Computed values

Crystal; Symmetry; Method; Remark; Energy relative to the composition-weighted average of Cd₅S₂Se₃ and Hg₅S₂Se₃ in their Cm forms [meV per atom]
CdHg₄S₂Se₃; No. 8; BLYP+D3; doubtful: it includes the strain energy of another functional's geometry; -3.785